[PBEsol+DMFT] TaCo2B4 (space group Immm): largest long-lived d-shell local moment in the paramagnetic state = 0.109 μ_B, largest instantaneous d-electron local moment = 1.414 μ_B, quasiparticle mass enhancement factor m*/m_b = 1.227
[PBEsol+DMFT] CuGeF4 (space group C2/c, #15), at 6 GPa: largest long-lived d-shell local moment in the paramagnetic state = 0.968 μ_B, largest instantaneous d-electron local moment = 0.987 μ_B
[PBEsol+DMFT] Ga2Rh4VMg (space group P4/mmm, #123): largest long-lived d-shell local moment in the paramagnetic state = 0.737 μ_B, largest instantaneous d-electron local moment = 1.873 μ_B, quasiparticle mass enhancement factor m*/m_b = 1.427
[PBEsol+DMFT] HfMoSi3C5 (space group P3m1): largest long-lived d-shell local moment in the paramagnetic state = 0.244 μ_B, largest instantaneous d-electron local moment = 1.739 μ_B, quasiparticle mass enhancement factor m*/m_b = 1.172
[PBEsol+DMFT] NiCo5Ir (space group I4mm, #107): largest long-lived d-shell local moment in the paramagnetic state = 0.921 μ_B, largest instantaneous d-electron local moment = 1.656 μ_B, quasiparticle mass enhancement factor m*/m_b = 2.182
[PBEsol+DMFT] In6CuCo5 (space group Cmmm, #65): largest long-lived d-shell local moment in the paramagnetic state = 0.433 μ_B, largest instantaneous d-electron local moment = 1.407 μ_B, quasiparticle mass enhancement factor m*/m_b = 1.802
[PBEsol+DMFT] Ga2CuIr2CrTi2 (space group P-4m2, #115), P-4m2 order with 67% unlike pairs: largest long-lived d-shell local moment in the paramagnetic state = 0.583 μ_B, largest instantaneous d-electron local moment = 2.001 μ_B, quasiparticle mass enhancement factor m*/m_b = 1.338
[PBEsol+DMFT] Mo3VS3Se5 (space group P3m1): largest long-lived d-shell local moment in the paramagnetic state = 0.555 μ_B, largest instantaneous d-electron local moment = 1.840 μ_B, quasiparticle mass enhancement factor m*/m_b = 1.434